Q: What does rev-vdW-DF2 give for cyclo[C(CH₂CH₃)CH₂CH₂CH₂CH₂]* on Mo(110)?
A: The nearest-neighbour C_ads–Mo_surf distance is 2.36 Å, the nearest-neighbour H_ads–Mo_surf distance is 1.95 Å, the longest intra-adsorbate C-C bond length is 1.55 Å and the d_C–H of the adsorbed species is 1.20 Å.